We ran PET-OMAD-S (machine-learned potential) on TaNb3Mo3Al in R3 and found that its bulk modulus is 185 GPa. When AsBaCs in P4/nmm is calculated with GGA-PBEsol, the electron effective mass is 0.27 m_e. We ran GGA-PBEsol on Cs2HfNa2Te4 in C222 and found that its hole mass (harmonic mean over directions) is 0.855 m_e. When RbK3Po2 in P-4m2 is calculated with PET-MAD-S 1.6 (machine-learned potential), the bulk modulus is 12 GPa. We ran MS-PBEl on 2H-AgAlO2 (+3% [0001] uniaxial strain) and found that its energy relative to the unstrained cell is 12.57 meV/atom and its uniaxial stress, positive in tension is 11.84 GPa. When Ba2InO6Os in Fm-3m is calculated with GGA-PBEsol (remark: not the ground state), the largest spin moment on one atom is 1.483 μB. When CaMgSe2 in P4/mmm ((100)-plane biaxial strain: -1%) is calculated with PET-OMAD-S+D3(BJ) (machine-learned potential), the volume is 21.7 Å³/atom. We ran PET-OMat-S+D3(BJ) (machine-learned potential) on AsIMgZn in R-3m and found that its bulk modulus is 29 GPa. When CsCl-type AlRu (+1.5% biaxial (110) strain at constant perpendicular cell length) is calculated with r²SCAN, the mean distance to the nearest neighbour is 2.595 Å, the shortest distance from Ru to its first shell of neighbours is 2.595 Å and the longest distance from Ru to its first shell of neighbours is 2.621 Å. We ran r²SCAN on BiSbSc2Ti2 in I4mm and found that its volume is 21.5 Å³/atom. When Ba2InO3F in P4/nmm is calculated with r2SCAN+D3(BJ), the calculated smallest direct gap is 3.582 eV. When La2NiZn in Amm2 (+3% biaxial strain in the (001) plane, other dimensions held) is calculated with GGA-PBEsol, the density of states within about 0.2 eV of the Fermi level is 1.041 states/eV per atom, the mean Fermi velocity is 2.238 10⁵ m/s, the energy relative to the unstrained cell is 13.48 meV/atom and the mean in-plane stress, positive in tension is 2.906 GPa. We ran DFT-LDA on Ag2BInSe4 in I-4 and found that its hole mass (harmonic mean over directions) is 0.585 m_e. We ran HSE on Mo3Ti in Immm and found that its density of states within about 0.2 eV of the Fermi level is 0.480 states/eV per atom and its mean Fermi velocity is 5.922 10⁵ m/s. When vacancy-ordered double perovskite Rb2PtCl6 in Fm-3m is calculated with r²SCAN, the calculated smallest direct gap is 2.118 eV. We ran r²SCAN on O8Pb2Ti3 in C2/m and found that its electron effective mass is 1.43 m_e. We ran HSE on BaBr4Cs2I2Mg in I4/mmm and found that its calculated smallest direct gap is 4.904 eV and its hole mass (harmonic mean over directions) is 1.416 m_e. We ran TPSS on As2K3Na2Rb in P3m1 (remark: doubtful: the gap is so narrow that the bands may be inverted) and found that its electron effective mass is 0.10 m_e. When Ga4SeS3 in Cm is calculated with rVV10, the lowest optical phonon at the zone centre (negative if imaginary) is 65.62 cm⁻¹. We ran HISS on MgSe2Te3Zn4 in R3m (lattice parameters set to MgCd4Se2Te3 values) and found that its calculated band gap is 1.34 eV. When Bi3Cs3S5Se in Cm is calculated with PET-OMAD-S (machine-learned potential), the shear modulus (Hill average) is 19.09 GPa, the Young's modulus (Hill average) is 48.77 GPa, the highest zone-centre vibration of the computed cell is 236.6 cm⁻¹, the energy of mixing from CsBiSe2 and CsBiS2 in the R3m structure is 1.152 meV/atom, the Poisson's ratio (Hill average) is 0.277 and the longitudinal speed of sound in a polycrystal is 3.268 km/s. We ran r²SCAN on Co2MgNNi in P4/mmm and found that its magnetic moment is 0.64 μB/atom. When YInGa2N4 in I-4 (-3.6% biaxial strain in the (001) plane) is calculated with PET-OMat-S (machine-learned potential), the volume is 13.9 Å³/atom. We ran DD-RSH-CAM on Na6S2Se in I4/mmm and found that its calculated smallest direct gap is 4.328 eV. When InLuMg2Y2 in P-3m1 ((0001)-plane biaxial strain: -1.5%) is calculated with HSE, the lowest optical phonon at the zone centre (negative if imaginary) is 81.04 cm⁻¹. When Cl6Li2Ru in R-3 is calculated with r2SCAN+D3(BJ) (remark: doubtful: the run may have ended in a false, metastable or unconverged electronic or spin state), the density of states within about 0.2 eV of the Fermi level is 0.505 states/eV per atom and the spin polarisation near the Fermi level is -100 %. We ran SevenNet-l3i5+D3(BJ) (machine-learned potential) on AuPS2 in Pm (remark: doubtful: it relaxed to a cell whose proportions differ from the given one's by over 8%) and found that its formation energy is -0.21 eV/atom. We ran PBEsol+D3(BJ) on CdMgSeTe in I212121 (remark: doubtful: it includes the strain energy of another functional's geometry) and found that its formation energy is -0.63 eV/atom. We ran r²SCAN on Al3Ge2Mg3Zn in P-62m and found that its density of states within about 0.2 eV of the Fermi level is 0.238 states/eV per atom. We ran r2SCAN+SOC on Pb4SnTe5 in Immm (remark: doubtful: it includes the strain energy of another functional's geometry) and found that its formation energy is -0.38 eV/atom. We ran r²SCAN on Fe3Al2Si in P4/mmm (remark: without LO-TO splitting) and found that its highest zone-center phonon is 413 cm-1. We ran HSE on AlCMoTa in P63mc and found that its formation energy is -0.42 eV/atom.